First-principles data

| Crystal | Symmetry | Case | Theory | Incompressibility [GPa] | lab value |
|---|---|---|---|---|---|
| Sn2TeS | P4/mmm | - | r2SCAN meta-GGA | 49 | - |
| Cs2PbGeI6 | Fm-3m, No. 225 | - | r2SCAN meta-GGA | 19 | - |
| Sr2ZrRuO6 | P4/mmm | - | SevenNet-0 (machine-learned potential) | 150 | - |
| BiRuO3 | R3m | - | MACE-MPA-0 (machine-learned potential) | 117 | - |
| TiWCN | R3m, No. 160 | - | SevenNet-l3i5 (machine-learned potential) | 329 | - |
| ScInO3 | R-3c, No. 167 | - | DFT (PBE) | 141 | - |
| Pt2GeSi | P21/m, No. 11 | - | SevenNet-0 (machine-learned potential) | 119 | - |
| rutile MnF2 | P42/mnm | - | DFT (PBE) | 85 | bulk modulus = 89.1 GPa (rutile, 293 K, isothermal, Hill average of single-crystal constants, pulse ultrasonic) |
| rock-salt AgCl | - | - | r2SCAN+D3(BJ) | 56 | bulk modulus = 44.1 GPa |
| InGa2As3 | Imm2, No. 44 | under 1 GPa pressure | PET-MAD-S 1.6 (machine-learned potential) | 64 | - |
| KMgAs | P4/nmm, No. 129 | - | RPBE | 23 | - |
| YAg2B2C | I4/mmm | - | PET-OMat-S (machine-learned potential) | 129 | - |
| RbNaH2O2 | Pm, No. 6 | - | MACE-MPA-0 (machine-learned potential) | 13 | - |
| MgHg2SeTe2 | P3m1, No. 156 | in the unit cell of MgCd2SeTe2 | DFT (PBE) | 39 | - |
| CdPb3SeTe3 | P4/mmm, No. 123 | - | PET-OMat-S (machine-learned potential) | 40 | - |
| Ga2Al3Sb4As | R3m | - | MACE-MPA-0 (machine-learned potential) | 52 | - |
| TlCl | Fm-3m, No. 225 | - | rSCAN | 23 | TlCl (Pm-3m): bulk modulus = 23.6 GPa |
| KNaGeF6 | F-43m, No. 216 | - | DFT (PBE) | 33 | - |
| WGe2SiO8 | Immm, No. 71 | - | PET-MAD-S 1.6 (machine-learned potential) | 247 | - |
| cubic perovskite BaMoO3 | - | - | DFT-LDA | 217 | - |
| Ni2SeO | P4/mmm, No. 123 | - | CHGNet 0.3.0 (machine-learned potential) | 148 | - |
| La5YO9 | R3, No. 146 | - | MACE-MPA-0 (machine-learned potential) | 110 | - |
| BiSbCl3I3 | P3 | - | MACE-MPA-0+D3(BJ) (machine-learned potential) | 7 | - |
| ZnAuAg2 | Pmm2, No. 25 | - | PET-OMat-S (machine-learned potential) | 99 | - |
| BeZn3S4 | P3m1, No. 156 | - | DFT (PBEsol) | 82 | - |
| cubic perovskite KBiO3 | Pm-3m, No. 221 | - | MACE-MPA-0 (machine-learned potential) | 77 | - |
| Ge5As3 | P4/mmm | P4/mmm order with 58% unlike pairs | PET-OMAD-S (machine-learned potential) | 78 | - |
| HfNbTiN3 | P3m1, No. 156 | - | PET-OMat-S (machine-learned potential) | 264 | - |
| InBAsP | Pmm2, No. 25 | - | PET-OMat-S (machine-learned potential) | 81 | - |
| NaNbO3 | R3c | - | DFT (PBE) | 102 | NaNbO3 (Pbcm): bulk modulus = 157.5 GPa (298 K) |
| InGaAl2Sb4 | P1, No. 1 | P1 atomic arrangement with 58% mixed pairs | PET-MAD-S 1.6 (machine-learned potential) | 48 | - |
| NbVSi2 | Pmmm, No. 47 | - | DFT (PBE) | 165 | - |